Computed values

[PBEsol+DMFT] Ti3Co2 [P4/mmm]: largest persistent d-electron local moment in the paramagnet = 0.501 μB, maximum equal-time d-shell moment = 1.673 μB, quasiparticle mass enhancement factor m*/mb = 1.582
[PBEsol+DMFT] CoPtNi3 [I4mm]: largest persistent d-electron local moment in the paramagnet = 1.369 μB, maximum equal-time d-shell moment = 1.799 μB, quasiparticle mass enhancement factor m*/mb = 2.712
[PBEsol+DMFT] Sc3Rh2In3 [P-62m]: largest persistent d-electron local moment in the paramagnet = 0.043 μB, maximum equal-time d-shell moment = 1.170 μB, quasiparticle mass enhancement factor m*/mb = 1.029
[PBEsol+DMFT] Ir2PtAl2Co [I4/mmm]: largest persistent d-electron local moment in the paramagnet = 1.636 μB, maximum equal-time d-shell moment = 1.902 μB
[PBEsol+DMFT] Co3NiSe2S6 [C2/m]: largest persistent d-electron local moment in the paramagnet = 0.122 μB, maximum equal-time d-shell moment = 1.362 μB, quasiparticle mass enhancement factor m*/mb = 1.138
[PBEsol+DMFT] CaNiN [P4_2/mmc]: largest persistent d-electron local moment in the paramagnet = 0.189 μB, maximum equal-time d-shell moment = 1.031 μB
[PBEsol+DMFT] LiPd2 [Fd-3m]: largest persistent d-electron local moment in the paramagnet = 0.042 μB, maximum equal-time d-shell moment = 0.651 μB
[PBEsol+DMFT] SrRuCuO5 [C2/c]: largest persistent d-electron local moment in the paramagnet = 0.806 μB, maximum equal-time d-shell moment = 1.874 μB
[PBEsol+DMFT] FePt2Ni [P4/mmm], substitutional Cd impurity at the Ni site (Cd_Ni), doped with 25% cadmium: largest persistent d-electron local moment in the paramagnet = 2.844 μB, maximum equal-time d-shell moment = 2.994 μB
[PBEsol+DMFT] KMnSbI6 [P312], (11-20)-oriented surface, 11.3 Å slab: largest persistent d-electron local moment in the paramagnet = 4.869 μB, maximum equal-time d-shell moment = 4.882 μB
[PBEsol+DMFT] Sc2Co3Al [P6_3/mmc], (10-10)-oriented surface, 4.3 Å slab: largest persistent d-electron local moment in the paramagnet = 0.907 μB, maximum equal-time d-shell moment = 1.544 μB, quasiparticle mass enhancement factor m*/mb = 1.997
[PBEsol+DMFT] FeCr2Se4 [C2/m], (110)-oriented surface, 10.2 Å slab: largest persistent d-electron local moment in the paramagnet = 3.427 μB, maximum equal-time d-shell moment = 3.664 μB